DFT results

α-cristobalite SiO2(101) with 4.9 single silanols per nm², band of the symmetric C-H stretch of CH3 bonded to Si (2 modes per cell) at the reacting site after the step O-H* + SiMe2(NMe2)2 → O-SiMe2(NMe2)* + HNMe2, 1.6 nm² cell / rev-vdW-DF2 (remark: such values missed their lab check in r2SCAN+rVV10; the product may have lower forms) / harmonic vibrational frequency (intensity-weighted average) 2937 1/cm
β-Si3N4(0001) with surface densities of 6.0 nm⁻² for NH2 and 6.0 nm⁻² for NH, gain peak (mostly the C-H stretch of CH3 bonded to O) in the infrared difference spectrum (after less before, reacting groups only, field normal to the surface, 20 cm-1 line width) of the step N-H* + Hf(OMe)4 → N-Hf(OMe)3* + MeOH, simulation cell of 1.5 nm² / r²SCAN+rVV10 (remark: such values missed their lab check in r2SCAN+rVV10; the product may have lower forms) / vibrational frequency in the harmonic approximation 2978 1/cm
diamond cubic Si, O at a substitutional site, charge 0, C2v symmetry, local vibrational mode: the highest of 2, an asymmetric Si-O-Si stretch / HSE06 at r²SCAN's lattice / harmonic wavenumber for a supercell of 64 lattice sites with single-k-point sampling 836 1/cm
alpha-Al2O3 (R-3c), C on Al's site next to interstitial H, charge +2, C1 symmetry, local vibrational mode: the highest of 6, mainly a stretch of O-H / PBEsol at r²SCAN's lattice (remark: may depend on the cell's size and k-points; rough, as the stretch pulls hard on its neighbours) / vibrational frequency in the harmonic approximation 2534 1/cm
OH-terminated wurtzite ZnO(0001) (5.6 bridging OH nm⁻²), band of the skeletal bend at Mo bonded to Cl and four O (mixed with the Zn-O stretch of O bonded to Mo and Zn; the higher in wavenumber of 2 such; one mode per cell) at the reacting site after the step O-H* + MoO2Cl2 → O-MoO2Cl* + HCl, simulation cell of 1.1 nm² / rev-vdW-DF2 (remark: such values missed their lab check in r2SCAN+rVV10; the slab has an unscreened polarization field; the product may have lower forms) / vibrational frequency in the harmonic approximation 399 1/cm
HfZrO4 (Pc, No. 7), C–H complex (C_O–H_i), polar orthorhombic phase, Hf and Zr in alternate (001) planes, charge -3, at a 4-fold site of O, C1 symmetry, local vibrational mode: the highest of 4 / RPBE at r²SCAN's lattice (remark: the structure may be metastable in r2SCAN) / vibrational frequency in the harmonic approximation 1502 1/cm
baddeleyite-type HfO2, C–Sn complex (C_O–Sn_Hf), charge +2, at a 3-fold site of O, C1 symmetry, local vibrational mode: the 3rd highest of 3 / PBEsol at r²SCAN's lattice (remark: its lab check passed, but had no case like this) / vibrational frequency in the harmonic approximation 887 1/cm
zinc-blende ZnS(110), with one H2S for each top Zn, a third of them split into SH and H, band of the S-H stretch of SH2 bonded to Zn (the 4th highest in wavenumber of 6 such; one mode per cell), 1.2 nm² cell / DFT-PBEsol / vibrational frequency in the harmonic approximation 2163 1/cm